DFT results

AgPdY2 in P4/mmm by r2SCAN+SOC → average DOS within approximately ±0.4 eV of the Fermi level 0.659 states/eV per atom
CrHf2N4Ti in I-4m2 by r2SCAN+rVV10 → average DOS within approximately ±0.4 eV of the Fermi level 0.378 states/eV per atom, electron spin polarization in an energy window around EF 24.13 %, maximum spin magnetic moment on a single atom 2.799 Bohr magnetons
Ru4Rh3Co5 in P3m1, Pt substituting for Rh (site 1 of 3), 16.7% Pt by r2SCAN+rVV10 → average DOS within approximately ±0.4 eV of the Fermi level 1.002 states/eV per atom, electron spin polarization in an energy window around EF -10.48 %, total spin magnetic moment of the cell 20.57 Bohr magnetons, maximum spin magnetic moment on a single atom 2.089 Bohr magnetons
AuCZr2 in P6_3/mmc, neutral C vacancy defect (Vac_C), simulation box of 32 atoms by optB88-vdW → average DOS within approximately ±0.4 eV of the Fermi level 0.726 states/eV per atom
Ag5InSn in P4/mmm, neutral Sn vacancy defect (Vac_Sn), simulation box of 28 atoms by LDA (remark: doubtful) → average DOS within approximately ±0.4 eV of the Fermi level 0.359 states/eV per atom
Au2ScZn in Fm-3m, Y substituting for Sc (Y_Sc), 1 in every 8 substituted by HSE06 → average DOS within approximately ±0.4 eV of the Fermi level 0.394 states/eV per atom
C6CrNb2Ta3 in P3m1, Mn substituting for Cr (Mn_Cr), 1 in every 4 substituted by HSE06 → average DOS within approximately ±0.4 eV of the Fermi level 0.250 states/eV per atom, electron spin polarization in an energy window around EF -4.87 %, total spin magnetic moment of the cell 10.78 Bohr magnetons, maximum spin magnetic moment on a single atom 3.443 Bohr magnetons
CoHfMnNb in F-43m, neutral antisite Hf on the Mn sublattice (Hf_Mn), simulation box of 32 atoms by PBEsol → average DOS within approximately ±0.4 eV of the Fermi level 0.811 states/eV per atom, electron spin polarization in an energy window around EF 15.55 %, total spin magnetic moment of the cell 6.633 Bohr magnetons, maximum spin magnetic moment on a single atom 0.859 Bohr magnetons
MoTa7 in P2/m, Ti substituting for Ta (Ti_Ta) (site 2 of 4), 1 in every 28 substituted by r2SCAN → average DOS within approximately ±0.4 eV of the Fermi level 1.158 states/eV per atom
NiPd3Si4 in Pm, neutral Pd vacancy defect (Vac_Pd) (site 2 of 3), simulation box of 32 atoms by r2SCAN+SOC → average DOS within approximately ±0.4 eV of the Fermi level 0.280 states/eV per atom
BiRu3O6 in R3, neutral O vacancy (4-fold site), 30-atom cell by HISS → average DOS within approximately ±0.4 eV of the Fermi level 0.286 states/eV per atom
AlAs2HfZr5 in Amm2 by r2SCAN → average DOS within approximately ±0.4 eV of the Fermi level 0.417 states/eV per atom, shear modulus (VRH average) 67.71 GPa, VRH-averaged elastic modulus E 172.2 GPa, mixing enthalpy with respect to P-62m Zr6AlAs2 and P-62m Hf6AlAs2 17.09 meV per atom, Poisson's ratio (Hill) 0.271, longitudinal acoustic velocity (polycrystalline average) 5.399 km/s
As4Ca2MgPd3 in P-4m2, Au substituting for Pd (Au_Pd) (4-fold site), 1 in every 12 substituted by optB88-vdW → average DOS within approximately ±0.4 eV of the Fermi level 0.354 states/eV per atom
Nb5RhTa2 in I4/mmm, neutral Ta vacancy defect (Vac_Ta), simulation box of 32 atoms by SCAN+rVV10 → average DOS within approximately ±0.4 eV of the Fermi level 0.873 states/eV per atom
AuNi2Sn4 in R-3m by HSE12 → average DOS within approximately ±0.4 eV of the Fermi level 0.277 states/eV per atom
Hg2Rh in P4/mmm, Zn substituting for Hg (Zn_Hg), 1 in every 16 substituted by WC → average DOS within approximately ±0.4 eV of the Fermi level 0.399 states/eV per atom